First-principles data

crystal & symmetry & system & method & remark & magnetic moment [μB/atom] & measured \\
\hline
Mn$_{3}$Mo & Immm, No. 71 & (001)-plane biaxial strain: -2.4% & r²SCAN & doubtful & 2.02 & - \\
TiNbF$_{6}$ & Fm$\bar{3}$m, No. 225 & - & mTASK & - & 0.38 & - \\
RuCuBi$_{2}$O$_{6}$ & R3, No. 146 & under 2 GPa & PBEsol & not the ground state; doubtful & 0.25 & - \\
CrIr$_{3}$ & Pm$\bar{3}$m, No. 221 & (110)-plane biaxial strain: +0.75% & LDA (VWN) & - & 0.29 & - \\
MnIrPtAl & F-43m & - & HSE06 & - & 1.26 & - \\
Ru$_{3}$Cu$_{2}$Ag & P3m1, No. 156 & at the lattice parameters of Ru$_{3}$Ir$_{2}$Ag & r2SCAN+rVV10 & - & 0.22 & - \\
VWSe$_{2}$Te$_{2}$ & P3m1, No. 156 & - & r²SCAN & - & 0.16 & - \\
MnGa4 & Im-3m & -1% biaxial strain in the (001) plane & HISS & - & 0.00 & - \\
MnFeSi8 & Cmmm & - & v2-sregTM & - & 0.09 & - \\
pyrochlore Lu2V2O7 & Fd-3m & -2.4% uniaxial strain along [110] & PBEsol & - & 0.18 & unstrained Lu2V2O7 (pyrochlore, Fd-3m): saturation moment per atom = 0.169 μB (4.2 K) \\
Ni$_{2}$AuZn & C2/m, No. 12 & - & LDA & - & 0.00 & - \\
YMn2O6 & P-31m & - & r²SCAN & - & 0.56 & - \\
Mn$_{2}$CoNi & I$\bar{4}$m2, No. 119 & - & PBEsol & doubtful & 0.32 & - \\
L10 MnRh & P4/mmm & - & OFR2 & - & 2.03 & - \\
Sr$_{3}$FeCu$_{2}$O$_{6}$ & C2/m, No. 12 & at the lattice parameters of Ca$_{3}$FeCu$_{2}$O$_{6}$ & LDA & - & 0.28 & - \\
PtNO$_{2}$F$_{6}$ & Cmmm, No. 65 & - & BLYP+SOC & doubtful: the run may have ended in a false, metastable or unconverged electronic or spin state & 0.00 & - \\